DFT results

| crystal | space group | functional | ΔHf [eV atom⁻¹] | expt. |
|---|---|---|---|---|
| CrO₆PuRb | P2₁, no. 4 | DFT (r2SCAN) | -2.42 | - |
| BaF₈Sn₂Zn | P-1, no. 2 | r²SCAN+rVV10 | -2.89 | - |
| BiO₂₄P₆Ta₃ | R3, no. 146 | DFT (r2SCAN) | -2.57 | - |
| Sb₂Sc₃Te | Immm, no. 71 | r²SCAN+rVV10 | -1.23 | - |
| Cu6Au5Si | Immm | DFT (r2SCAN) | -0.02 | - |
| AlFe₄Nb | F-43m, no. 216 | DFT (r2SCAN) | -0.14 | - |
| GaMoPt₆ | P4/mmm, no. 123 | DFT (r2SCAN) | -0.35 | - |
| B₂ErOs | Pnma, no. 62 | DFT (r2SCAN) | -0.69 | - |
| BiI₂O₂Y | P4mm, no. 99 | r²SCAN+rVV10 | -2.07 | - |
| Zr2I3Cl3 | Amm2 | r²SCAN+rVV10 | -1.59 | - |
| Ga₃Ge₂Mg₃Zn | P-62m, no. 189 | DFT (r2SCAN) | -0.10 | - |
| Ba3Zn3Al | C2/m | DFT (r2SCAN) | -0.19 | - |
| CaCu6Ga2 | P4/mmm | DFT (r2SCAN) | -0.16 | - |
| Au₄Ti₃Zn₂ | C2/m, no. 12 | DFT (r2SCAN) | -0.35 | - |
| CrSn(PO4)2 | P21/m | r²SCAN+U | -2.26 | - |
| Ga₂Si₃Y₃ | Cmcm, no. 63 | DFT (r2SCAN) | -0.70 | - |
| Ca2NiMnO6 | P312 | r²SCAN+U | -2.18 | - |
| Cl₈Pu₂RbTl | P2/m, no. 10 | r²SCAN+rVV10 | -2.19 | - |
| CrCoSi2 | P21 | DFT (r2SCAN) | -0.27 | - |
| CoN₆Ti₅ | C2/m, no. 12 | DFT (r2SCAN) | -1.61 | - |
| Mn3In2Br8 | C2/m | r²SCAN+U+rVV10 | -1.05 | - |
| Br₆Li₂SbTl | R-3, no. 148 | r²SCAN+rVV10 | -1.13 | - |
| Cl₈KOsTl₂ | P2/m, no. 10 | r²SCAN+rVV10 | -1.11 | - |
| K₄LiPa₃Se₈ | R-3m, no. 166 | r²SCAN+rVV10 | -1.59 | - |
| FeMn₂Ru | I4/mmm, no. 139 | DFT (r2SCAN) | -0.03 | - |
| strontium selenite | P2₁/c, no. 14 | DFT (r2SCAN) | -2.05 | SrSeO3 (phase not stated): formation enthalpy -250.4 kcal/mol (298 K) |
| cubic cesium titanium(IV) iodide | - | r²SCAN+rVV10 | -1.33 | - |
| YbMnGe | P-62m | DFT (r2SCAN) | -0.61 | - |
| CuHf₂Nb | P4/mmm, no. 123 | DFT (r2SCAN) | -0.01 | - |
| Ca₃S₈Y₅ | R-3m, no. 166 | DFT (r2SCAN) | -2.32 | - |
| Pd₁₂V | Im-3, no. 204 | DFT (r2SCAN) | -0.04 | - |
| F₂KNbO₂ | P2₁/m, no. 11 | DFT (r2SCAN) | -3.13 | - |